Calculated properties

1. diamond cubic silicon, Mn_i, charge +2, spin 5/2, about Td symmetry, nucleus: Si with 4 Si at 2.35 to 2.43 Å and 1 Mn at 2.48 Å, 2.48 Å from the atom with the most spin, mean of 4 alike: r²SCAN on HSE06 geometries (remark: the isotropic part lacks core polarization) isotropic hyperfine constant a(²⁹Si) 1.81 MHz, anisotropic HF interaction constant b for ²⁹Si (defined by A∥ = a + 2b) 1.21 MHz